We ran r2SCAN+U on Zn4Fe2O7 (P21/m) and found that its mean specific surface energy of the Wulff polyhedron is 0.36 J m-2, its surface area fraction of the dominant form on the equilibrium crystal shape is 28 %, its flatness of the equilibrium crystal shape is 1.1, its elongation of the equilibrium crystal shape is 2.78 and its nanoparticle formation energy (size 5 nm) is -1.459 eV/atom.
When Ba12Sr4Ca7Mo8O45(BO3) (P1) is calculated with HSE06 hybrid DFT (remark: the magnetic order is undecided), the maximum local magnetic moment is 0.47 Bohr magnetons.
When Hf2Zr4Pb2SnC4 (P-6m2) is calculated with DFT (PBEsol), the mean specific surface energy of the Wulff polyhedron is 0.83 J m-2, the surface area fraction of the dominant form on the equilibrium crystal shape is 68 %, the flatness of the equilibrium crystal shape is 3.87, the elongation of the equilibrium crystal shape is 1, the sphericity of the Wulff shape is 0.66 and the nanoparticle formation energy (size 5 nm) is -0.632 eV/atom.
When CrICl (Pmmn) is calculated with r2SCAN+rVV10, the maximum local magnetic moment is 3.50 Bohr magnetons, the magnetic polarization J is 0.00 T and the energy of the lowest non-ferromagnetic order relative to the ferromagnetic state is -20 meV per magnetic atom.